Simulation summary

Q: What does r²SCAN+rVV10 give for yttrium fluoride [Cmcm, #63]?
A: The total magnetic moment per atom is 0.0 μB/atom.

Q: What does r²SCAN give for Lu2OsReRu8Sn5Ta3 [Pmm2, #25]?
A: The G is 105 GPa and the Young modulus is 269 GPa.

Task: estimate the r²SCAN result for CaIn2O2 [P-3m1].
Answer: formation energy per atom -1.7 eV per atom

Q: What does r²SCAN give for In13P11S3 [P3, #143]?
A: The formation energy per atom is -0.4 eV per atom.

Task: estimate the r²SCAN result for In2IrO5 [Pnma].
Answer: formation energy per atom -1.4 eV per atom

Q: What does r²SCAN give for Fe3Na2Si3 [P2_1/m, #11]?
A: The volume per atom is 16 Å³/atom.

In the lab, InSe (P63/mmc) shows an electronic permittivity of 6.7 (β, in the basal plane, 298 K, Lorentz oscillator reflectance fit).
Task: estimate the r²SCAN result for β-indium monoselenide.
Answer: r2SCAN electronic dielectric constant 7.08

Task: estimate the r²SCAN result for AlH6NaRu [F-43m, #216].
Answer: mass loss as H2 in the first decomposition step 2.35 %